DFT results

HSE06 hybrid DFT run on TaHg3 [P-6m2] finished: E_form = 0.25 eV atom⁻¹
AM05 run on Al3CoNi2 [P3m1, trigonal] finished: E_form = -0.20 eV atom⁻¹
r2SCAN meta-GGA run on Ca4ClHN2 [R-3m, rhombohedral] finished: E_form = -1.39 eV atom⁻¹
optB88-vdW run on IrRu7 [Fm-3m, cubic] finished: E_form = 0.06 eV atom⁻¹
r2SCAN meta-GGA run on Sc3S [R-3c] finished: E_form = -0.97 eV atom⁻¹
HSE06 hybrid DFT run on GePt2SiSr [I4mm, tetragonal] finished: E_form = -0.87 eV atom⁻¹
DFT (PBEsol) run on N2OTaY [P3221, trigonal] finished: E_form = -2.02 eV atom⁻¹
optB88-vdW run on Cd6HgS3Te4 [R3m, rhombohedral] (remark: doubtful: it includes the strain energy of another functional's geometry) finished: E_form = -0.48 eV atom⁻¹
MACE-MPA-0 (machine-learned potential) run on NiSiP2 [P-4m2] finished: E_form = -0.29 eV atom⁻¹
SevenNet-l3i5+D3(BJ) (machine-learned potential) run on Al2O6SrZr [R32, rhombohedral] finished: E_form = -3.09 eV atom⁻¹
PET-OMAD-S (machine-learned potential) run on As2Bi2Hf3Sc [P3m1, trigonal] finished: E_form = -0.78 eV atom⁻¹
WC run on Zn4TaNbO9 [P3c1] (remark: doubtful: it includes the strain energy of another functional's geometry) finished: E_form = -2.27 eV atom⁻¹
DFT (PBEsol) run on Cd3Se2Te2Zn [R3m, rhombohedral] finished: E_form = -0.46 eV atom⁻¹
SevenNet-l3i5 (machine-learned potential) run on V3Cr2C2N3 [R3m] finished: E_form = -0.59 eV atom⁻¹
r2SCAN meta-GGA run on MgO6V2 [C2/m, monoclinic] finished: E_form = -2.69 eV atom⁻¹ [expt.: formation enthalpy = -2208.3 kJ/mol (298 K)]
r2SCAN meta-GGA run on BaCaCdSb2 [Cmc21, orthorhombic] finished: E_form = -1.07 eV atom⁻¹
vdW-DF-cx run on GeHfO6Sc2 [P-6m2, hexagonal] (remark: doubtful: it includes the strain energy of another functional's geometry) finished: E_form = -2.93 eV atom⁻¹
TM run on BaO3Ta [Pm-3m, cubic] finished: E_form = -3.00 eV atom⁻¹
r2SCAN meta-GGA run on In2AlGaS4 [C2], C2 order with 33% unlike pairs finished: E_form = -0.82 eV atom⁻¹
PET-OMAD-S (machine-learned potential) run on CdLa2Mg4Pt [Amm2, orthorhombic] finished: E_form = -0.39 eV atom⁻¹
r2SCAN meta-GGA run on Cd3S5Se2Zn4 [R3m, rhombohedral] finished: E_form = -0.83 eV atom⁻¹
PBEsol+D3(BJ) run on COSe [R3m, rhombohedral] finished: E_form = -0.16 eV atom⁻¹
r2SCAN meta-GGA run on SeTe [F-43m, cubic] finished: E_form = 0.56 eV atom⁻¹
HSE06 hybrid DFT run on Al3As2In3Sb4 [P3m1, trigonal] (remark: doubtful: it includes the strain energy of another functional's geometry) finished: E_form = -0.29 eV atom⁻¹